ScSbSeTe2 (R3m), with -1% equibiaxial strain parallel to (0001) in the ordered crystal's frame / PBEsol / lattice parameter a 4.016 Å / c-axis lattice parameter 29.43 Å
anatase-type ZrO2 / PBEsol / lattice parameter a 3.999 Å / c-axis lattice parameter 10.65 Å
LaOI (P4/nmm) / PBE+D3(BJ) / lattice parameter a 4.141 Å / c-axis lattice parameter 9.002 Å / theoretical density 6.064 g/cm^3 / mean nearest-neighbour (NN) spacing 2.749 Å / average distance between La and its 4 nearest neighbours 2.389 Å [lab value: a = 4.144, c = 9.126 Å (PbFCl type)]
TiTaAl2 (Cmmm), substitutional Hf on the Ta site, 1-in-9 replacement / PBEsol / lattice parameter a 5.614 Å / b-axis length 8.172 Å / c-axis lattice parameter 2.816 Å / average bond length at the dopant site (12 nearest neighbors) 2.866 Å / ΔV/V (per-atom volumes) 0.714 %
Sn3N4 (P31c), substitutional O on the N site (site 2 of 4), 1-in-16 replacement / PBE / lattice parameter a 9.241 Å / c-axis lattice parameter 6.682 Å / average bond length at the dopant site (3 nearest neighbors) 2.129 Å / ΔV/V (per-atom volumes) 1.347 %
Ti2SiGe (C2/m) / r2SCAN / lattice parameter a 5.746 Å / b-axis length 7.532 Å / c-axis lattice parameter 2.870 Å
Hf5Zr (P-6m2), Sc substituting for Hf (site 2 of 3), 1 in 20 / PBEsol / lattice parameter a 3.166 Å / c-axis lattice parameter 15.06 Å / average bond length at the dopant site (12 nearest neighbors) 3.143 Å / ΔV/V (per-atom volumes) 0.140 %
W4S3Se4Te (Cm) / r2SCAN+D3(BJ) / lattice parameter a 26.79 Å / b-axis length 3.277 Å / c-axis lattice parameter 5.664 Å / theoretical density 8.707 g/cm^3 / mean nearest-neighbour (NN) spacing 2.473 Å / lattice angle β of the conventional cell 102.0 degrees
IrO2 (P42/mnm) / PBEsol / lattice parameter a 4.485 Å / c-axis lattice parameter 3.164 Å [lab value: a = 4.49, c = 3.14 Å (rutile)]
TiNbRu4Al2 (R-3m), Zn substituting for Al, 1 in 8 / r2SCAN / lattice parameter a 4.316 Å / c-axis lattice parameter 21.13 Å / average bond length at the dopant site (8 nearest neighbors) 2.661 Å / ΔV/V (per-atom volumes) -0.011 %
Mg2ZnO3 (C2/m) / PBE / lattice parameter a 13.18 Å / b-axis length 3.031 Å / c-axis lattice parameter 6.048 Å / theoretical density 4.579 g/cm^3 / mean nearest-neighbour (NN) spacing 2.125 Å / lattice angle β of the conventional cell 103.3 degrees
VPBr (P63mc) / PBE+D3(BJ) / lattice parameter a 3.275 Å / c-axis lattice parameter 11.72 Å / theoretical density 4.935 g/cm^3 / mean nearest-neighbour (NN) spacing 2.418 Å / mean layer spacing 5.863 Å
hexagonal Pd2As, substitutional Ge on the As site (site 1 of 2), 16.7% Ge doping / r2SCAN / lattice parameter a 6.688 Å / c-axis lattice parameter 3.616 Å / average bond length at the dopant site (9 nearest neighbors) 2.624 Å / ΔV/V (per-atom volumes) -0.673 %
CuZnO2 (P3m1), substitutional Y on the Cu site, 11.1% Y doping / PBE / lattice parameter a 3.281 Å / c-axis lattice parameter 5.379 Å / average bond length at the dopant site (4 nearest neighbors) 2.200 Å / ΔV/V (per-atom volumes) 3.592 %
CdMgBr2I2 (Pmm2), Te substituting for I (next to 2 Cd), 1 in 8 / PBE+D3(BJ) / lattice parameter a 4.237 Å / b-axis length 4.187 Å / c-axis lattice parameter 12.03 Å / average bond length at the dopant site (2 nearest neighbors) 2.763 Å / ΔV/V (per-atom volumes) -0.559 %
cubic BaZrO3, substitutional Fe on the Zr site, 1-in-8 replacement / PBE / lattice parameter a 4.202 Å / average bond length at the dopant site (6 nearest neighbors) 2.034 Å / ΔV/V (per-atom volumes) -2.017 %
HfWN2 (P-6m2), substitutional C on the N site, 1-in-18 replacement / PBEsol / lattice parameter a 2.948 Å / c-axis lattice parameter 5.650 Å / average bond length at the dopant site (6 nearest neighbors) 2.203 Å / ΔV/V (per-atom volumes) 0.116 %
TiRuSi (Pnma) / PBE / lattice parameter a 6.101 Å / b-axis length 3.957 Å / c-axis lattice parameter 7.242 Å
In8P6AsSb (Cm) / PBE / lattice parameter a 28.16 Å / b-axis length 4.291 Å / c-axis lattice parameter 7.439 Å / theoretical density 4.827 g/cm^3 / mean nearest-neighbour (NN) spacing 2.600 Å / lattice angle β of the conventional cell 95.08 degrees
ZrSn3S8 (R-3m) / PBE / lattice parameter a 7.454 Å / c-axis lattice parameter 18.21 Å
NiSi2 (Fm-3m), substitutional As on the Si site, 1-in-16 replacement / PBE / lattice parameter a 5.477 Å / average bond length at the dopant site (4 nearest neighbors) 2.427 Å / ΔV/V (per-atom volumes) 1.872 %
Ga7As3PSb3 (P1), substitutional Si on the Ga site (site 4 of 7), 1-in-14 replacement / PBE / lattice parameter a 7.247 Å / b-axis length 7.229 Å / c-axis lattice parameter 7.286 Å / average bond length at the dopant site (4 nearest neighbors) 2.512 Å / ΔV/V (per-atom volumes) 0.960 %
T2-Mo5B2Si, substitutional Cr on the Mo site (4-fold site), 5% Cr doping / PBEsol / lattice parameter a 5.968 Å / c-axis lattice parameter 11.01 Å / average bond length at the dopant site (4 nearest neighbors) 2.326 Å / ΔV/V (per-atom volumes) -1.075 %
In3GaAl2N6 (P3m1), substitutional C on the N site (site 4 of 6), 1-in-18 replacement / PBEsol / lattice parameter a 3.324 Å / c-axis lattice parameter 16.43 Å / average bond length at the dopant site (4 nearest neighbors) 2.067 Å / ΔV/V (per-atom volumes) 0.509 %
ZnSiN2 (R-3m) / PBE / lattice parameter a 2.847 Å / c-axis lattice parameter 15.05 Å / theoretical density 5.727 g/cm^3 / mean nearest-neighbour (NN) spacing 2.005 Å / shortest interatomic distance 1.933 Å
HfSeTe, freestanding sheet / PBEsol / lattice parameter a 3.794 Å / distance between the outermost atomic planes 3.345 Å
Ti4NbN5 (Immm) / PBE / lattice parameter a 3.027 Å / b-axis length 4.290 Å / c-axis lattice parameter 15.17 Å / theoretical density 5.975 g/cm^3 / mean nearest-neighbour (NN) spacing 2.126 Å / shortest interatomic distance 2.112 Å
ScBiO2Te (Fmm2), with -2% equibiaxial strain parallel to (110) in the ordered crystal's frame / PBEsol / lattice parameter a 5.287 Å / b-axis length 5.457 Å / c-axis lattice parameter 12.01 Å
Y2TaNbO8 (C2) / PBE / lattice parameter a 7.069 Å / b-axis length 11.08 Å / c-axis lattice parameter 5.106 Å / theoretical density 6.391 g/cm^3 / mean nearest-neighbour (NN) spacing 1.968 Å / lattice angle β of the conventional cell 131.1 degrees
LiBC (P63/mmc), substitutional Ag on the Li site, 1-in-18 replacement / PBE / lattice parameter a 2.756 Å / c-axis lattice parameter 7.202 Å / average bond length at the dopant site (12 nearest neighbors) 2.483 Å / ΔV/V (per-atom volumes) 2.158 %
Ag2PbO2 (C2/c), substitutional Zn on the Ag site (6-fold site), 12.5% Zn doping / PBE / lattice parameter a 8.755 Å / b-axis length 9.178 Å / c-axis lattice parameter 6.245 Å / average bond length at the dopant site (2 nearest neighbors) 1.882 Å / ΔV/V (per-atom volumes) -0.449 %
YS, (001) slab, ca. 11 Å thick / PBEsol / lattice parameter a 3.855 Å / mean nearest-neighbour (NN) spacing 2.689 Å / distance between the outermost atomic planes 8.557 Å